AM05 predicts that ThPtSn (F-43m) (remark: doubtful) has a static dielectric constant of 27.4.